Relaxed structures from a DFT study of these cases:
- a 2-atom Sb cluster on hydroxylated α-Al2O3(0001), with 15.3 bridging OH per nm²
- a single Sb adatom on hydroxylated α-Al2O3(0001), with 15.3 bridging OH per nm²
- a 3-atom Sb cluster on hydroxylated α-Al2O3(0001), with 15.3 bridging OH per nm²
- a 4-atom Sb cluster on hydroxylated α-Al2O3(0001), with 15.3 bridging OH per nm²
- a 5-atom Sb cluster on hydroxylated α-Al2O3(0001), with 15.3 bridging OH per nm²
- a 6-atom Sb cluster on hydroxylated α-Al2O3(0001), with 15.3 bridging OH per nm²

They can include metastable forms and reference structures, such as a clean host or a free molecule. Learned potentials proposed many of the starting structures, and made any amorphous part.

A slab (Al49H21O84Sb4), relaxed in r2SCAN+rVV10 with the first 35 atoms held:
158
Lattice="12.5758 0 0 -6.2879 10.891 0 0 0 26" pbc="T T F"
Al 0.001 0 2
Al 8.085 1.556 2
Al 3.594 3.112 2
Al -0.897 4.668 2
Al 7.187 6.224 2
Al 2.696 7.78 2
Al -1.796 9.336 2
O 11.002 0.59 2.137
O 1.299 1.069 2.137
O 3.871 1.453 2.137
O 6.511 2.146 2.137
O 9.383 2.625 2.137
O -0.621 3.009 2.137
O 2.019 3.702 2.137
O 4.892 4.181 2.137
O 7.464 4.565 2.137
O -2.472 5.258 2.137
O 0.401 5.737 2.137
O 2.972 6.121 2.137
O 5.612 6.814 2.137
O -4.091 7.293 2.137
O -1.519 7.677 2.137
O 1.121 8.369 2.137
O 3.994 8.848 2.137
O 6.565 9.233 2.137
O -3.37 9.925 2.137
O -0.498 10.404 2.137
O 2.074 10.788 2.137
Al 5.39 1.038 3.002
Al 0.899 2.594 3.002
Al 8.984 4.149 3.002
Al 4.492 5.705 3.002
Al 0.001 7.261 3.002
Al -4.49 8.817 3.002
Al 3.594 10.373 3.002
Al 2.695 0.519 3.28
Al 10.78 2.075 3.281
Al 6.289 3.631 3.281
Al 1.797 5.187 3.281
Al -2.694 6.742 3.281
Al 5.39 8.298 3.282
Al 0.899 9.854 3.281
O 4.276 0.065 4.28
O 6.788 0.559 4.279
O 9.597 0.933 4.279
O -0.217 1.622 4.278
O 2.298 2.116 4.276
O 5.107 2.488 4.278
O 7.868 3.177 4.281
O 10.381 3.671 4.278
O 0.614 4.045 4.278
O 3.378 4.733 4.279
O 5.891 5.227 4.278
O 8.699 5.601 4.279
O -1.114 6.289 4.281
O 1.399 6.783 4.278
O 4.208 7.156 4.279
O 6.971 7.844 4.281
O -3.092 8.339 4.279
O -0.283 8.712 4.279
O 2.479 9.4 4.281
O 4.992 9.894 4.277
O -4.774 10.268 4.279
Al 0 -0.001 5.149
Al 3.595 3.111 5.149
Al -1.795 9.334 5.147
Al 8.086 1.555 5.153
Al -0.898 4.667 5.152
Al 7.187 6.222 5.153
Al 2.697 7.778 5.153
Al 5.389 1.039 5.609
Al 0.895 2.597 5.609
Al 8.979 4.15 5.612
Al 4.49 5.706 5.613
Al 0 7.261 5.611
Al -4.495 8.817 5.612
Al 3.591 10.373 5.612
O 8.36 0.121 6.465
O 11.184 0.478 6.467
O 1.109 0.965 6.457
O 3.869 1.673 6.459
O 6.694 2.033 6.469
O 9.197 2.52 6.467
O -0.624 3.232 6.463
O 2.203 3.592 6.463
O 4.706 4.074 6.465
O 7.462 4.788 6.465
O -2.289 5.145 6.468
O 0.214 5.632 6.467
O 2.971 6.344 6.464
O 5.797 6.702 6.469
O 8.3 7.189 6.468
O -1.522 7.899 6.462
O 1.305 8.257 6.468
O 3.808 8.744 6.468
O 6.562 9.455 6.461
O -3.185 9.814 6.471
O -0.684 10.299 6.468
Al 2.687 0.521 7.376
Al 10.779 2.073 7.388
Al 6.29 3.629 7.392
Al 1.798 5.186 7.389
Al -2.695 6.739 7.389
Al 5.391 8.297 7.392
Al 0.904 9.852 7.389
Al 12.554 0.017 7.717
Al 8.063 1.576 7.724
Al 3.572 3.135 7.716
Al -0.921 4.687 7.723
Al 7.163 6.243 7.726
Al 2.674 7.799 7.724
Al -1.811 9.345 7.713
O 6.936 0.443 8.612
H 4.84 0.621 8.612
O 9.604 1.1 8.57
O -0.418 1.542 8.621
O 2.441 1.999 8.584
H 0.331 2.162 8.631
O 5.11 2.651 8.564
O 7.661 3.096 8.629
O -2.044 3.554 8.611
O 0.62 4.211 8.568
O 3.168 4.65 8.628
O 6.035 5.11 8.607
O 8.706 5.771 8.57
O -1.321 6.209 8.627
O 1.548 6.667 8.609
H -0.565 6.82 8.649
O 4.214 7.324 8.57
O 6.763 7.763 8.63
O -2.934 8.229 8.62
O -0.274 8.877 8.565
O 2.272 9.32 8.629
O 5.147 9.78 8.614
O -4.763 10.439 8.556
O -2.198 10.887 8.62
H 8.412 3.712 8.656
H 3.922 5.264 8.658
H 7.514 8.38 8.662
H 3.025 9.935 8.656
H 7.323 0.157 9.442
H 2.798 1.755 9.443
H -1.655 3.277 9.444
H 6.404 4.831 9.448
H 1.934 6.385 9.441
H -2.529 7.923 9.435
H 5.542 9.502 9.445
H 9.768 1.359 9.476
H 5.256 2.893 9.479
H 0.784 4.465 9.476
H 8.868 6.022 9.479
H 4.383 7.579 9.477
H -0.101 9.108 9.477
H -4.638 10.7 9.472
Sb -2.128 10.64 11.501
Sb 1.003 1.988 11.882
Sb 3.733 2.358 12.323
Sb -4.723 10.205 12.385

A slab (Al49H21O84Sb4), relaxed in r2SCAN+rVV10 with the first 35 atoms held:
158
Lattice="12.5758 0 0 -6.2879 10.891 0 0 0 26" pbc="T T F"
Al 0.001 0 2
Al 8.085 1.556 2
Al 3.594 3.112 2
Al -0.897 4.668 2
Al 7.187 6.224 2
Al 2.696 7.78 2
Al -1.796 9.336 2
O 11.002 0.59 2.137
O 1.299 1.069 2.137
O 3.871 1.453 2.137
O 6.511 2.146 2.137
O 9.383 2.625 2.137
O -0.621 3.009 2.137
O 2.019 3.702 2.137
O 4.892 4.181 2.137
O 7.464 4.565 2.137
O -2.472 5.258 2.137
O 0.401 5.737 2.137
O 2.972 6.121 2.137
O 5.612 6.814 2.137
O -4.091 7.293 2.137
O -1.519 7.677 2.137
O 1.121 8.369 2.137
O 3.994 8.848 2.137
O 6.565 9.233 2.137
O -3.37 9.925 2.137
O -0.498 10.404 2.137
O 2.074 10.788 2.137
Al 5.39 1.038 3.002
Al 0.899 2.594 3.002
Al 8.984 4.149 3.002
Al 4.492 5.705 3.002
Al 0.001 7.261 3.002
Al -4.49 8.817 3.002
Al 3.594 10.373 3.002
Al 2.695 0.519 3.28
Al 10.78 2.075 3.28
Al 6.289 3.631 3.28
Al 1.797 5.187 3.28
Al -2.694 6.742 3.281
Al 5.39 8.298 3.281
Al 0.899 9.854 3.28
O 4.275 0.065 4.28
O 6.788 0.559 4.278
O 9.598 0.932 4.279
O -0.217 1.622 4.279
O 2.296 2.115 4.276
O 5.106 2.488 4.277
O 7.868 3.177 4.281
O 10.381 3.671 4.278
O 0.614 4.045 4.278
O 3.377 4.734 4.279
O 5.89 5.227 4.278
O 8.699 5.601 4.279
O -1.114 6.29 4.281
O 1.399 6.783 4.279
O 4.208 7.156 4.28
O 6.971 7.844 4.281
O -3.093 8.339 4.279
O -0.283 8.712 4.279
O 2.479 9.4 4.281
O 4.992 9.894 4.278
O -4.774 10.267 4.279
Al 3.594 3.111 5.147
Al -1.795 9.333 5.148
Al -6.288 10.89 5.15
Al 8.087 1.555 5.152
Al -0.898 4.667 5.152
Al 7.187 6.222 5.154
Al 2.697 7.778 5.153
Al 5.389 1.038 5.609
Al 0.894 2.596 5.61
Al 8.98 4.15 5.612
Al 4.489 5.706 5.612
Al -0.001 7.261 5.612
Al -4.495 8.816 5.612
Al 3.591 10.373 5.613
O 8.359 0.12 6.464
O 11.185 0.479 6.466
O 1.108 0.963 6.457
O 3.866 1.672 6.455
O 6.696 2.034 6.466
O 9.197 2.52 6.466
O -0.624 3.232 6.463
O 2.203 3.592 6.465
O 4.707 4.073 6.461
O 7.461 4.788 6.464
O -2.289 5.147 6.468
O 0.214 5.632 6.466
O 2.97 6.343 6.465
O 5.796 6.701 6.47
O 8.299 7.188 6.469
O -1.524 7.899 6.462
O 1.305 8.257 6.468
O 3.808 8.742 6.467
O 6.563 9.455 6.463
O -3.186 9.814 6.472
O -0.684 10.3 6.469
Al 2.685 0.52 7.375
Al 10.779 2.073 7.39
Al 6.29 3.628 7.39
Al 1.796 5.185 7.39
Al -2.695 6.74 7.391
Al 5.391 8.296 7.393
Al 0.904 9.852 7.39
Al 12.552 0.019 7.72
Al 8.063 1.576 7.723
Al 3.575 3.13 7.713
Al -0.922 4.687 7.722
Al 7.163 6.242 7.727
Al 2.674 7.798 7.724
Al -1.812 9.347 7.715
O 4.09 0 8.619
O 6.937 0.443 8.613
H 4.84 0.625 8.608
O 9.603 1.1 8.571
O -0.422 1.54 8.627
O 2.438 2 8.581
O 5.114 2.646 8.552
O 7.661 3.095 8.628
O -2.045 3.555 8.611
O 0.618 4.215 8.574
O 3.174 4.647 8.627
O 6.035 5.108 8.61
O 8.706 5.771 8.572
O -1.321 6.209 8.628
O 1.549 6.665 8.612
H -0.566 6.821 8.65
O 4.214 7.322 8.572
O 6.763 7.763 8.632
O -2.936 8.23 8.62
O -0.274 8.877 8.566
O 2.273 9.32 8.63
O 5.143 9.779 8.612
O -4.766 10.443 8.569
H 0.33 2.156 8.653
H 8.413 3.711 8.656
H 3.928 5.261 8.657
H 7.514 8.38 8.661
H 3.026 9.934 8.654
H 7.329 0.16 9.442
H 2.776 1.729 9.439
H -1.653 3.272 9.44
H 6.41 4.816 9.445
H 1.934 6.386 9.446
H -2.533 7.932 9.44
H 5.531 9.506 9.447
H 9.769 1.356 9.477
H 5.27 2.865 9.473
H 0.767 4.497 9.478
H 8.869 6.021 9.48
H 4.38 7.582 9.478
H -0.098 9.104 9.479
H -4.646 10.736 9.476
Sb -2.201 10.712 11.521
Sb 2.578 3.41 11.852
Sb 1.634 0.826 12.328
Sb 5.059 2.28 12.377

A slab (Al49H21O84Sb4), relaxed in r2SCAN+rVV10 with the first 35 atoms held:
158
Lattice="12.5758 0 0 -6.2879 10.891 0 0 0 26" pbc="T T F"
Al 0.001 0 2
Al 8.085 1.556 2
Al 3.594 3.112 2
Al -0.897 4.668 2
Al 7.187 6.224 2
Al 2.696 7.78 2
Al -1.796 9.336 2
O 11.002 0.59 2.137
O 1.299 1.069 2.137
O 3.871 1.453 2.137
O 6.511 2.146 2.137
O 9.383 2.625 2.137
O -0.621 3.009 2.137
O 2.019 3.702 2.137
O 4.892 4.181 2.137
O 7.464 4.565 2.137
O -2.472 5.258 2.137
O 0.401 5.737 2.137
O 2.972 6.121 2.137
O 5.612 6.814 2.137
O -4.091 7.293 2.137
O -1.519 7.677 2.137
O 1.121 8.369 2.137
O 3.994 8.848 2.137
O 6.565 9.233 2.137
O -3.37 9.925 2.137
O -0.498 10.404 2.137
O 2.074 10.788 2.137
Al 5.39 1.038 3.002
Al 0.899 2.594 3.002
Al 8.984 4.149 3.002
Al 4.492 5.705 3.002
Al 0.001 7.261 3.002
Al -4.49 8.817 3.002
Al 3.594 10.373 3.002
Al 2.695 0.519 3.28
Al 10.78 2.075 3.28
Al 6.289 3.631 3.279
Al 1.797 5.187 3.279
Al -2.694 6.743 3.279
Al 5.391 8.299 3.279
Al 0.899 9.854 3.279
O 4.275 0.066 4.281
O 6.788 0.559 4.279
O 9.597 0.933 4.279
O -0.216 1.621 4.281
O 2.297 2.115 4.278
O 5.106 2.489 4.279
O 7.869 3.177 4.281
O 10.381 3.671 4.278
O 0.614 4.044 4.278
O 3.378 4.732 4.279
O 5.891 5.227 4.278
O 8.7 5.6 4.279
O -1.115 6.289 4.28
O 1.398 6.783 4.276
O 4.209 7.156 4.277
O 6.97 7.845 4.28
O -3.093 8.339 4.278
O -0.284 8.712 4.278
O 2.48 9.401 4.279
O 4.992 9.895 4.278
O -4.775 10.268 4.279
Al 2.696 7.778 5.146
Al 8.085 1.555 5.152
Al 3.595 3.11 5.151
Al -0.897 4.667 5.151
Al 7.188 6.222 5.152
Al -1.796 9.334 5.152
Al -6.287 10.89 5.153
Al 5.387 1.038 5.611
Al 0.895 2.593 5.611
Al 8.98 4.149 5.611
Al 4.49 5.706 5.609
Al -0.003 7.262 5.609
Al -4.494 8.818 5.611
Al 3.591 10.373 5.61
O 8.36 0.12 6.465
O 11.185 0.477 6.47
O 1.112 0.964 6.467
O 3.868 1.677 6.464
O 6.694 2.033 6.469
O 9.197 2.52 6.468
O -0.623 3.232 6.464
O 2.203 3.589 6.467
O 4.705 4.076 6.466
O 7.462 4.788 6.465
O -2.289 5.145 6.47
O 0.211 5.63 6.461
O 2.97 6.343 6.455
O 5.797 6.701 6.467
O 8.298 7.188 6.466
O -1.522 7.9 6.463
O 1.306 8.261 6.461
O 3.808 8.743 6.465
O 6.563 9.456 6.465
O -3.187 9.813 6.469
O -0.686 10.299 6.465
Al 2.695 0.518 7.389
Al 10.781 2.073 7.39
Al 6.289 3.629 7.389
Al 1.796 5.184 7.383
Al -2.695 6.741 7.386
Al 5.392 8.296 7.391
Al 0.897 9.853 7.386
Al 12.553 0.019 7.725
Al 8.063 1.576 7.723
Al 3.571 3.133 7.722
Al -0.918 4.685 7.722
Al 7.164 6.243 7.722
Al 2.677 7.797 7.71
Al -1.82 9.356 7.723
O 6.936 0.442 8.607
O 9.603 1.099 8.573
O -0.423 1.541 8.63
O 2.447 2.001 8.612
O 5.111 2.658 8.57
O 7.662 3.096 8.63
O -2.041 3.555 8.616
O 0.623 4.215 8.57
O 3.171 4.658 8.624
O 6.042 5.11 8.613
H 3.92 5.278 8.643
O 8.706 5.769 8.572
O -1.315 6.214 8.624
O 1.536 6.672 8.576
H -0.561 6.83 8.619
O 4.213 7.318 8.561
O 6.764 7.764 8.63
O -2.942 8.222 8.612
O -0.277 8.88 8.565
O 2.277 9.319 8.625
O 5.139 9.776 8.612
H 3.031 9.934 8.647
O -4.769 10.435 8.57
O -2.22 10.877 8.629
H 4.822 0.599 8.652
H 0.331 2.155 8.653
H 8.415 3.711 8.654
H 7.516 8.38 8.653
H 7.313 0.163 9.444
H 2.846 1.714 9.437
H -1.635 3.268 9.437
H 6.444 4.824 9.437
H 1.889 6.404 9.43
H -2.541 7.941 9.438
H 5.53 9.485 9.44
H 9.765 1.372 9.476
H 5.275 2.925 9.475
H 0.793 4.472 9.479
H 8.861 6.045 9.474
H 4.367 7.54 9.479
H -0.112 9.105 9.481
H -4.606 10.698 9.476
Sb 2.148 8.482 11.833
Sb 0.016 6.63 11.872
Sb 2.69 5.71 12.04
Sb 1.53 7.084 14.223

A slab (Al49H21O84Sb4), relaxed in r2SCAN+rVV10 with the first 35 atoms held:
158
Lattice="12.5758 0 0 -6.2879 10.891 0 0 0 26" pbc="T T F"
Al 0.001 0 2
Al 8.085 1.556 2
Al 3.594 3.112 2
Al -0.897 4.668 2
Al 7.187 6.224 2
Al 2.696 7.78 2
Al -1.796 9.336 2
O 11.002 0.59 2.137
O 1.299 1.069 2.137
O 3.871 1.453 2.137
O 6.511 2.146 2.137
O 9.383 2.625 2.137
O -0.621 3.009 2.137
O 2.019 3.702 2.137
O 4.892 4.181 2.137
O 7.464 4.565 2.137
O -2.472 5.258 2.137
O 0.401 5.737 2.137
O 2.972 6.121 2.137
O 5.612 6.814 2.137
O -4.091 7.293 2.137
O -1.519 7.677 2.137
O 1.121 8.369 2.137
O 3.994 8.848 2.137
O 6.565 9.233 2.137
O -3.37 9.925 2.137
O -0.498 10.404 2.137
O 2.074 10.788 2.137
Al 5.39 1.038 3.002
Al 0.899 2.594 3.002
Al 8.984 4.149 3.002
Al 4.492 5.705 3.002
Al 0.001 7.261 3.002
Al -4.49 8.817 3.002
Al 3.594 10.373 3.002
Al 2.695 0.519 3.281
Al 10.78 2.075 3.281
Al 6.289 3.631 3.281
Al 1.797 5.187 3.281
Al -2.694 6.743 3.281
Al 5.39 8.298 3.281
Al 0.899 9.854 3.281
O 4.276 0.065 4.28
O 6.789 0.559 4.279
O 9.598 0.933 4.279
O -0.217 1.622 4.28
O 2.297 2.115 4.276
O 5.107 2.489 4.277
O 7.868 3.177 4.281
O 10.381 3.671 4.278
O 0.614 4.045 4.278
O 3.378 4.734 4.279
O 5.891 5.227 4.279
O 8.699 5.601 4.28
O -1.115 6.289 4.281
O 1.399 6.782 4.279
O 4.208 7.156 4.28
O 6.97 7.845 4.281
O -3.092 8.338 4.278
O -0.283 8.712 4.28
O 2.479 9.4 4.282
O 4.992 9.894 4.279
O -4.775 10.267 4.279
Al 3.594 3.11 5.146
Al 0.001 -0.001 5.151
Al 8.086 1.555 5.152
Al -0.898 4.667 5.151
Al 7.188 6.222 5.153
Al 2.696 7.778 5.152
Al -1.795 9.333 5.151
Al 5.388 1.038 5.611
Al 0.896 2.595 5.61
Al 8.98 4.151 5.612
Al 4.489 5.706 5.612
Al -0.003 7.262 5.612
Al -4.494 8.817 5.612
Al 3.59 10.373 5.613
O 8.36 0.121 6.465
O 11.184 0.477 6.47
O 1.109 0.962 6.461
O 3.868 1.676 6.456
O 6.695 2.033 6.469
O 9.197 2.521 6.467
O -0.623 3.232 6.463
O 2.204 3.595 6.461
O 4.707 4.075 6.466
O 7.461 4.788 6.466
O -2.289 5.146 6.469
O 0.213 5.632 6.466
O 2.971 6.344 6.466
O 5.795 6.7 6.471
O 8.298 7.188 6.468
O -1.521 7.901 6.465
O 1.305 8.257 6.469
O 3.807 8.744 6.469
O 6.563 9.455 6.464
O -3.186 9.812 6.468
O -0.684 10.3 6.467
Al 2.694 0.517 7.383
Al 10.779 2.074 7.386
Al 6.29 3.628 7.391
Al 1.796 5.185 7.386
Al -2.694 6.742 7.389
Al 5.391 8.297 7.389
Al 0.9 9.853 7.389
Al 12.556 0.018 7.722
Al 8.063 1.576 7.723
Al 3.575 3.13 7.711
Al -0.922 4.689 7.723
Al 7.163 6.242 7.726
Al 2.673 7.799 7.725
Al -1.818 9.357 7.723
O 6.939 0.444 8.613
H 4.816 0.612 8.645
O 9.605 1.101 8.571
O -0.416 1.547 8.624
O 2.432 2.006 8.573
H 0.337 2.164 8.618
O 5.111 2.65 8.562
O 7.662 3.096 8.63
O -2.044 3.555 8.611
O 0.621 4.212 8.565
O 3.174 4.65 8.628
O 6.037 5.109 8.612
O 8.705 5.768 8.57
O -1.322 6.21 8.629
O 1.546 6.666 8.608
O 4.214 7.324 8.572
O 6.763 7.765 8.63
O -2.943 8.225 8.613
O -0.278 8.881 8.57
O 2.271 9.32 8.631
O 5.145 9.78 8.616
O -4.766 10.437 8.568
O -2.22 10.882 8.625
H 8.414 3.712 8.652
H 3.928 5.265 8.65
H -0.568 6.823 8.651
H 7.517 8.379 8.652
H 3.024 9.935 8.655
H 7.334 0.16 9.44
H 2.765 1.748 9.437
H -1.652 3.278 9.442
H 6.424 4.819 9.441
H 1.921 6.386 9.446
H -2.546 7.936 9.438
H 5.548 9.493 9.439
H 9.764 1.369 9.476
H 5.265 2.869 9.481
H 0.787 4.431 9.482
H 8.871 6.024 9.476
H 4.38 7.591 9.476
H -0.108 9.137 9.476
H -4.591 10.682 9.479
Sb 0.852 1.862 11.865
Sb 2.978 3.722 11.863
Sb 3.53 0.949 12.026
Sb 2.358 2.283 14.229

A slab (Al49H21O84Sb4, net moment 2 μB), relaxed in PBEsol with the first 35 atoms held:
158
Lattice="12.5758 0 0 -6.2879 10.891 0 0 0 26" pbc="T T F"
Al 0.001 0 2
Al 8.085 1.556 2
Al 3.594 3.112 2
Al -0.897 4.668 2
Al 7.187 6.224 2
Al 2.696 7.78 2
Al -1.796 9.336 2
O 11.002 0.59 2.137
O 1.299 1.069 2.137
O 3.871 1.453 2.137
O 6.511 2.146 2.137
O 9.383 2.625 2.137
O -0.621 3.009 2.137
O 2.019 3.702 2.137
O 4.892 4.181 2.137
O 7.464 4.565 2.137
O -2.472 5.258 2.137
O 0.401 5.737 2.137
O 2.972 6.121 2.137
O 5.612 6.814 2.137
O -4.091 7.293 2.137
O -1.519 7.677 2.137
O 1.121 8.369 2.137
O 3.994 8.848 2.137
O 6.565 9.233 2.137
O -3.37 9.925 2.137
O -0.498 10.404 2.137
O 2.074 10.788 2.137
Al 5.39 1.038 3.002
Al 0.899 2.594 3.002
Al 8.984 4.149 3.002
Al 4.492 5.705 3.002
Al 0.001 7.261 3.002
Al -4.49 8.817 3.002
Al 3.594 10.373 3.002
Al 2.694 0.52 3.292
Al 10.779 2.075 3.292
Al 6.289 3.632 3.294
Al 1.798 5.187 3.292
Al -2.694 6.742 3.293
Al 5.391 8.298 3.293
Al 0.9 9.854 3.292
O 4.273 0.066 4.292
O 6.785 0.556 4.29
O 9.599 0.932 4.287
O -0.218 1.623 4.287
O 2.296 2.111 4.286
O 5.106 2.486 4.29
O 7.866 3.179 4.29
O 10.379 3.67 4.287
O 0.616 4.045 4.286
O 3.378 4.735 4.287
O 5.89 5.224 4.288
O 8.702 5.602 4.289
O -1.116 6.292 4.29
O 1.398 6.781 4.287
O 4.213 7.155 4.288
O 6.971 7.847 4.291
O -3.094 8.34 4.292
O -0.279 8.714 4.289
O 2.478 9.402 4.29
O 4.991 9.892 4.286
O -4.769 10.267 4.292
Al 8.086 1.554 5.166
Al 3.591 3.112 5.163
Al -0.898 4.667 5.165
Al 7.187 6.222 5.168
Al 2.7 7.776 5.165
Al -1.793 9.335 5.157
Al 6.286 10.89 5.163
Al 5.387 1.041 5.623
Al 0.892 2.597 5.62
Al 8.979 4.149 5.625
Al 4.491 5.702 5.626
Al 0.003 7.259 5.622
Al -4.494 8.82 5.629
Al 3.59 10.37 5.623
O 8.36 0.121 6.479
O 11.183 0.476 6.483
O 1.102 0.962 6.473
O 3.863 1.661 6.491
O 6.695 2.03 6.49
O 9.197 2.518 6.483
O -0.626 3.234 6.477
O 2.207 3.591 6.473
O 4.708 4.067 6.482
O 7.464 4.791 6.485
O -2.289 5.146 6.487
O 0.213 5.63 6.483
O 2.971 6.343 6.479
O 5.799 6.7 6.487
O 8.301 7.191 6.489
O -1.523 7.9 6.473
O 1.309 8.258 6.482
O 3.809 8.741 6.485
O 6.561 9.456 6.482
O -3.18 9.821 6.512
O -0.686 10.302 6.496
Al 2.661 0.527 7.407
Al 10.78 2.073 7.408
Al 6.294 3.627 7.418
Al 1.799 5.182 7.408
Al -2.695 6.738 7.407
Al 5.391 8.294 7.415
Al 0.914 9.852 7.411
Al 12.543 0.016 7.749
Al 3.575 3.134 7.746
Al -1.797 9.335 7.731
Al 8.066 1.577 7.753
Al -0.923 4.687 7.752
Al 7.161 6.242 7.757
Al 2.675 7.795 7.752
O 6.938 0.436 8.647
H 4.858 0.695 8.621
O 9.61 1.083 8.595
O -0.42 1.551 8.648
O 2.419 2.003 8.589
H 0.346 2.175 8.647
O 5.118 2.618 8.585
O 10.525 3.551 8.644
O 0.625 4.195 8.587
O 6.027 5.101 8.639
O 8.712 5.764 8.599
O 1.542 6.66 8.641
O 4.218 7.303 8.597
O -0.255 8.853 8.58
O 5.136 9.771 8.649
O -4.762 10.433 8.595
O 4.132 0.011 8.704
O 7.669 3.104 8.659
H 8.435 3.727 8.678
O 3.174 4.656 8.655
H 3.941 5.279 8.678
O -1.313 6.223 8.653
H -0.534 6.831 8.658
O 6.767 7.772 8.661
O -2.918 8.232 8.669
H 7.525 8.402 8.685
O 2.285 9.328 8.657
H 3.054 9.947 8.672
H -2.442 7.858 9.432
H 7.371 0.114 9.456
H 9.781 1.366 9.504
H 2.627 1.848 9.531
H 5.236 2.844 9.524
H -1.613 3.237 9.453
H 0.804 4.429 9.509
H 6.422 4.787 9.469
H 8.867 6.051 9.51
H 1.967 6.342 9.455
H 4.391 7.585 9.506
H -0.084 9.081 9.508
H 5.567 9.475 9.469
H -4.661 10.693 9.531
Sb -1.931 10.547 11.097
Sb 1.458 2.172 12.023
Sb 4.231 2.166 12.269
Sb -4.409 10.329 12.317

A slab (Al49H21O84Sb4), relaxed in rev-vdW-DF2 with the first 35 atoms held:
158
Lattice="12.5758 0 0 -6.2879 10.891 0 0 0 26" pbc="T T F"
Al 0.001 0 2
Al 8.085 1.556 2
Al 3.594 3.112 2
Al -0.897 4.668 2
Al 7.187 6.224 2
Al 2.696 7.78 2
Al -1.796 9.336 2
O 11.002 0.59 2.137
O 1.299 1.069 2.137
O 3.871 1.453 2.137
O 6.511 2.146 2.137
O 9.383 2.625 2.137
O -0.621 3.009 2.137
O 2.019 3.702 2.137
O 4.892 4.181 2.137
O 7.464 4.565 2.137
O -2.472 5.258 2.137
O 0.401 5.737 2.137
O 2.972 6.121 2.137
O 5.612 6.814 2.137
O -4.091 7.293 2.137
O -1.519 7.677 2.137
O 1.121 8.369 2.137
O 3.994 8.848 2.137
O 6.565 9.233 2.137
O -3.37 9.925 2.137
O -0.498 10.404 2.137
O 2.074 10.788 2.137
Al 5.39 1.038 3.002
Al 0.899 2.594 3.002
Al 8.984 4.149 3.002
Al 4.492 5.705 3.002
Al 0.001 7.261 3.002
Al -4.49 8.817 3.002
Al 3.594 10.373 3.002
Al 2.695 0.519 3.299
Al 10.78 2.075 3.3
Al 6.289 3.631 3.3
Al 1.797 5.187 3.3
Al -2.695 6.742 3.3
Al 5.39 8.298 3.301
Al 0.899 9.854 3.3
O 4.273 0.066 4.3
O 6.788 0.556 4.299
O 9.599 0.934 4.299
O -0.219 1.623 4.298
O 2.297 2.113 4.296
O 5.108 2.49 4.298
O 7.866 3.178 4.301
O 10.381 3.668 4.298
O 0.616 4.046 4.298
O 3.375 4.734 4.299
O 5.891 5.224 4.298
O 8.701 5.602 4.299
O -1.117 6.29 4.301
O 1.399 6.78 4.298
O 4.211 7.157 4.299
O 6.968 7.846 4.301
O -3.093 8.336 4.299
O -0.281 8.713 4.299
O 2.476 9.402 4.301
O 4.992 9.892 4.297
O -4.772 10.269 4.299
Al 0 -0.001 5.176
Al 8.086 1.555 5.18
Al 3.594 3.11 5.177
Al -0.898 4.667 5.179
Al 7.187 6.222 5.181
Al 2.697 7.777 5.18
Al -1.795 9.334 5.175
Al 5.388 1.039 5.638
Al 0.894 2.596 5.638
Al 8.979 4.149 5.641
Al 4.489 5.705 5.641
Al -0.001 7.26 5.64
Al -4.495 8.817 5.641
Al 3.59 10.372 5.641
O 8.359 0.12 6.504
O 11.184 0.478 6.507
O 1.111 0.964 6.496
O 3.866 1.671 6.5
O 6.693 2.034 6.509
O 9.197 2.52 6.506
O -0.626 3.231 6.502
O 2.203 3.592 6.502
O 4.707 4.074 6.504
O 7.46 4.787 6.505
O -2.29 5.145 6.508
O 0.214 5.631 6.506
O 2.97 6.343 6.504
O 5.796 6.702 6.509
O 8.3 7.189 6.508
O -1.523 7.897 6.501
O 1.305 8.257 6.508
O 3.809 8.743 6.507
O 6.56 9.454 6.5
O -3.185 9.816 6.511
O -0.683 10.3 6.508
Al 2.686 0.521 7.427
Al 10.779 2.072 7.435
Al 6.29 3.628 7.44
Al 1.798 5.185 7.436
Al -2.695 6.738 7.435
Al 5.392 8.296 7.44
Al 0.904 9.852 7.436
Al 12.553 0.017 7.771
Al 8.062 1.577 7.779
Al 3.571 3.135 7.77
Al -0.922 4.687 7.777
Al 7.162 6.243 7.78
Al 2.674 7.799 7.779
Al -1.812 9.345 7.766
O 9.607 1.086 8.629
O 2.43 2 8.645
O 5.113 2.636 8.623
O 0.623 4.197 8.626
O 8.709 5.757 8.628
O 4.217 7.311 8.63
O -0.271 8.864 8.623
O -4.761 10.428 8.619
O 4.098 0 8.686
O 6.925 0.443 8.672
H 4.856 0.636 8.672
O -0.411 1.55 8.681
H 0.349 2.177 8.686
O 7.666 3.102 8.692
O 10.52 3.554 8.671
H 8.428 3.725 8.718
O 3.175 4.657 8.69
O 6.024 5.11 8.669
H 3.939 5.278 8.717
O -1.315 6.216 8.689
O 1.537 6.666 8.671
H -0.549 6.834 8.709
O 6.77 7.771 8.692
O -2.945 8.228 8.681
H 7.53 8.396 8.72
O 2.278 9.327 8.691
O 5.135 9.78 8.676
H 3.041 9.948 8.717
H 7.325 0.149 9.507
H 9.77 1.356 9.543
H 2.789 1.757 9.516
H 5.254 2.888 9.547
H -1.654 3.27 9.508
H 0.786 4.46 9.543
H 6.406 4.822 9.514
H 8.871 6.018 9.545
H 1.937 6.376 9.506
H 4.386 7.576 9.545
H -2.525 7.912 9.498
H -0.097 9.102 9.544
H 5.543 9.495 9.511
H -4.641 10.693 9.546
Sb -2.129 10.619 11.537
Sb 1.002 1.982 11.945
Sb 3.746 2.327 12.444
Sb -4.722 10.192 12.491
